First-principles data

* silicon dangling bond back-bonded to three N atoms with an Br atom added, near the interface of SiO$_2$ on Si$_3$N$_4$, 6.8 Å into the amorphous Si3N4 from interface 1: r2SCAN (remark: one site in one model; one charge is only metastable; the glass itself may hold the carrier; a lower structure may be missing; the same calculation in HSE06 missed its lab check) transition level above valence band of amorphous Si3N4 (+1/0) -0.08 eV
* non-crystalline In–Ga–Zn oxide with [In]:[Ga]:[Zn] = 3:2:1, O atom (bonded to 3 In and 1 Ga; 3.12 Å from the defect) at interstitial H (charge -1; as H on metal; nearest metals In at 1.8 Å, In at 2.2 Å, Ga at 3.0 Å, Zn at 3.6 Å and In at 3.7 Å): r2SCAN (remark: such values missed their lab check; a learned potential made the glass; usually not the lowest form at this charge; includes a lasting rearrangement of the glass) quadrupole coupling C_Q of ¹⁷O -2.99 MHz, field-gradient asymmetry η 0.56
* SiH$_2$Cl$_2$* on Si-terminated IrSi(011) (b < a < c) at a preadsorbed Ir coverage of 19.1 nm⁻², 1.57 nm² cell: rev-vdW-DF2 (remark: the surface itself rearranges; it may split as it lands) shortest bond from adsorbate Cl to surface Ir 2.53 Å, longest Cl-Si bond length within the adsorbate 2.10 Å, Si-H bond length within the adsorbate 1.48 Å
* reaction AlH(N(CH3)2)* → AlH* + N(CH3)2* on Al/Cu-terminated θ-CuAl2(101): optB88-vdW//rev-vdW-DF2 (remark: this method puts whole depositions too far uphill) reaction energy (each species adsorbed separately) 0.29 eV
* TiSi2 (Cmcm), Cr on Ti's site: PBEsol on r2SCAN geometries (remark: not checked against measurements) solution energy (against bulk Cr and bulk Ti) 2.03 eV
* non-crystalline In–Ga–Zn oxide with [In]:[Ga]:[Zn] = 3:1:1, O atom (bonded to 1 In, 1 Ga and 1 Zn; 3.92 Å from the defect) at an O vacancy holding one H (charge -1; as H on metal; the missing O was bonded to 2 In and 2 Zn; nearest metals Zn at 1.7 Å, Zn at 1.9 Å, In at 2.4 Å, Zn at 2.5 Å and Ga at 3.2 Å): r2SCAN (remark: not checked against measurements; a learned potential made the glass; it may ionize in a larger cell; metals trap two of the electrons, and in HSE06 such forms are almost never as stable as charge +1; includes a lasting rearrangement of the glass; without the cell's charged background, about 0.2 eV higher per unit of positive charge; with the core hole its sign may differ) initial-state O 1s binding-energy shift (relative to its element's mean in the defect-free film) 0.17 eV, initial-state O 1s binding-energy shift (relative to the same atom without the defect) -0.21 eV
* ZnEt2 adsorbed on bare diamond(100), with symmetric dimers (2×1), coverage 0.99 per nm², reacted: split into ZnC2H5 (on C) and C2H5 (on C), 1 Zn-C bond opened: ωB97M-V//r2SCAN+rVV10 (remark: the same calculation in r2SCAN+rVV10 missed its lab check; other products may be lower) reactive adsorption energy from the gas (negative if exothermic) -4.35 eV
* the reaction H2O* → OH* + H* on Ir(211) precovered with 1.6 acac per nm², 1.82 nm² cell, acac: acetylacetonate: harmonic transition-state theory on RPBE//rev-vdW-DF2 (remark: the layer has a lower arrangement that the search missed; counts from the reactant's rearranged layer; the top may be too high, as its layer is in a higher form than the reactant's; the search may have missed a lower arrangement of the layer) log10 of the backward rate constant in s⁻¹ (300 °C, per site at unit coverages) 0.0
* OsAl (Pm$\bar{3}$m), gallium diffusing by the vacancy mechanism, on Al's site, paired with a vacancy of Al: optB86b-vdW on r2SCAN geometries (remark: not checked against measurements; an upper bound; activation energies built on it missed their lab check) migration barrier (in all three dimensions) 3.59 eV, top of the highest hop in which the guest moves (above the lowest guest-vacancy pair) 3.09 eV
* near-interface O vacancy with incorporated H in the HfSiO$_4$/Si(001) stack, 0.4 Å into the amorphous HfSiO4 from interface 1, the upper (001) face of Si against HfSiO4: HISS (remark: one site in one model; shallow levels aren't counted) stable charge across the gap of Si 1 e
* H/Si(100)-(2×1) (1 H per dimer atom, then H → I at 3.4 nm⁻²), recoil ejection of SiI from the surface, kick along the outward normal to the group SiI as a whole, which has 3 Si-Si bonds to the surface and whose Si lies 2.27 Å below the highest atom, 1.18 nm² cell at 0 K: r2SCAN (remark: this method missed its lab check on differences between elements' cohesive energies) frozen-atom removal energy (to take neutral SiI far away with every atom frozen) 6.42 eV
* Ge (Fd$\bar{3}$m), ordered alloy with aluminum at a site fraction x = 1/16 on the germanium sublattice, neutral Ge15Al cell of symmetry F-43m, in shear on (111) along [11-2], other stresses relaxed: PBEsol true shear stress (at 21% shear strain) 4.54 GPa, true shear stress (at 24.5% shear strain) 4.61 GPa, true shear stress (at 28% shear strain) 4.57 GPa, true shear stress (at 31.5% shear strain) 4.35 GPa
* uncovered AlN(10$\bar{1}$0) surface, reaction H2 → H* + H* (dissociative adsorption), 0.93 nm² cell: transition-state theory on ωB97M-V//r2SCAN+rVV10 (remark: r2SCAN+rVV10 missed its lab check on barriers) log10 of the rate of crossing the barrier in s⁻¹ (from the gas at 1 Torr, per free site, 100 °C) 4.8, log10 of the rate of crossing the barrier in s⁻¹ (from the gas at 1 Torr, per free site, 200 °C) 4.5, log10 of the rate of crossing the barrier in s⁻¹ (from the gas at 1 Torr, per free site, 300 °C) 4.3, log10 of the rate of crossing the barrier in s⁻¹ (from the gas at 1 Torr, per free site, 400 °C) 4.2, log10 of the rate constant of crossing the barrier in s⁻¹ (from the adsorbed state, 100 °C) 10.9, log10 of the rate constant of crossing the barrier in s⁻¹ (from the adsorbed state, 200 °C) 11.1
* amorphous In-Ga oxide (In:Ga = 1:1), O atom (bonded to 2 In and 1 Ga at 1.86 to 2.06 Å), defect-free, quenched sample 7: LAK on r2SCAN geometries (remark: such values missed their lab check; a learned potential made the glass) quadrupole coupling C_Q of ¹⁷O 4.97 MHz
* 4H-SiC, complex of arsenic incorporated on the silicon sublattice and vanadium incorporated on the silicon sublattice, 4H polytype, charge 0, spin 1, on the hexagonal site of Si and the quasi-cubic site of Si, about Cs symmetry, nucleus: Si with 4 C at 1.85 to 1.91 Å, 3.01 Å from the atom with the most spin: r2SCAN on HSE06 geometries net spin on the atom (in its Voronoi cell) 0.010 electrons
* Cu (Fm$\bar{3}$m), (100) cleavage through a layer of substitutional Be on Cu sites, 3.92 Be per nm² or 1 per 4 primitive cells of the plane, neutral cell, cut between atomic planes 1.79 Å apart, with Be in the crystal before cleaving: r2SCAN Bader charge of Be 1.19 e, shortest Be-Cu distance 2.473 Å, expansion normal to the sheet -0.08 Å
* the gas-phase protolysis TiCpCl3 + N2H4 → Ti(NH2NH)Cl3 + CpH: ωB97X-D3(BJ) Ti-N distance (new bond in the first product) 1.83 Å, Ti-N Mayer bond order (new bond in the first product) 1.48, Hirshfeld charge on the Ti in the first product 0.42 e, H-C distance (new bond in the second product) 1.11 Å, H-C Mayer bond order (new bond in the second product) 0.92
* beta-Ga$_2$O$_3$, carbon–iron defect pair (C$_{\mathrm{O}}$–Fe$_{\mathrm{Ga}}$), charge +3, spin 2, on the Ga site with 6 O at a mean 2.00 Å and the O site with 3 Ga at a mean 1.87 Å, about Cs symmetry, nucleus: Fe with 3 O at 1.97 to 2.15 Å and 1 C at 2.49 Å, part of the defect and with the most spin: HSE06 (remark: transition-metal guests' couplings missed their lab check; the orbital term is left out, and may be large) principal ⁵⁷Fe hyperfine value (smallest in size) 3.07 MHz, principal ⁵⁷Fe hyperfine value (middle in size) -14.5 MHz, principal ⁵⁷Fe hyperfine value (largest in size) -15.9 MHz, core-polarization part of the isotropic ⁵⁷Fe hyperfine coupling -30.1 MHz
* amorphous ternary oxide containing indium and zinc in a mole ratio of 1 to 3, O atom (bonded to 1 In and 3 Zn; 3.08 Å from the defect) at an O vacancy (charge +2; the missing O was bonded to 1 In and 3 Zn; nearest metals Zn at 2.4 Å, In at 2.4 Å, Zn at 2.5 Å, Zn at 2.7 Å and Zn at 2.9 Å): r2SCAN (remark: not checked against measurements; a learned potential made the glass; without the cell's charged background, about 0.2 eV higher per unit of positive charge; with the core hole its sign may differ) initial-state O 1s binding-energy shift (relative to its element's mean in the defect-free film) 0.76 eV, initial-state O 1s binding-energy shift (relative to the same atom without the defect) 0.31 eV
* bare (1$\bar{1}$02)-oriented α-Al$_2$O$_3$ substrate, ordered monolayer of the carboxylic acid C11H5F17O2 (R-COOH → RCOO* + H*, R = 1H,1H,2H,2H-perfluorodecyl, H* on a surface anion): r2SCAN+rVV10 on rev-vdW-DF2 geometries (remark: not checked against measurements; a small difference, which magnifies errors) reaction energy per added molecule (on going from 2.05 to 2.74 per nm², negative if favourable) -3.9 eV, reaction energy per added molecule (on going from 2.74 to 3.08 per nm², negative if favourable) -3.9 eV
* amorphous In-Ga-Zn oxide (In:Ga:Zn = 3:1:2), In atom (bonded to 6 O; 3.85 Å from the defect) at an O vacancy with one H 2.0 Å away (charge -1; as H on metal; the missing O was bonded to 3 In; the metals nearest to the vacant site are In at 1.7 Å, In at 1.7 Å, In at 2.2 Å, Ga at 3.6 Å and Ga at 3.6 Å): r2SCAN (remark: not checked against measurements; a learned potential made the glass; metals trap two of the electrons, and in HSE06 such forms are almost never as stable as charge +1; without the cell's charged background, about 0.2 eV higher per unit of positive charge; with the core hole its sign may differ) initial-state In 1s binding-energy shift (relative to its element's mean in the defect-free film) 0.08 eV, initial-state In 1s binding-energy shift (relative to the same atom without the defect) 0.05 eV
* (110) facet of CuCl, ligand transfer Cl* + Hdmae → dmae* + HCl (dmae = 2-dimethylaminoethoxide), which hands dmae to a top Cu atom (originally bonded to 3 Cl), 1.60 nm² cell: HSE06-D3(BJ)//r2SCAN+rVV10 (remark: not checked against measurements; the whole slab distorted, so it may not be the real surface) reaction energy (from the separated reactants to the adsorbed products, before desorption) 1.08 eV, reaction energy (from the separated reactants to the separated products, in the surface's lowest form found) 0.52 eV
* gaseous SiCl3(NCO), name: trichloro(isocyanato)silane: binary-encounter-Bethe (BEB) theory on G0W0 levels//ωB97X-D3(BJ) (remark: not checked against measurements) electron energy at the peak of the ionization cross section 76 eV
* amorphous ternary oxide containing gallium and zinc in a mole ratio of 2 to 1, O atom (bonded to 2 Ga and 1 Zn; 3.39 Å from the defect) at an O vacancy holding one H (charge -1; as H on metal; the missing O was bonded to 3 Ga; nearest metals Ga at 1.2 Å, Ga at 1.8 Å, Ga at 2.8 Å, Ga at 2.9 Å and Zn at 3.5 Å): LAK on r2SCAN geometries (remark: such values missed their lab check; a learned potential made the glass; metals trap two of the electrons) quadrupole coupling C_Q of ¹⁷O 5.22 MHz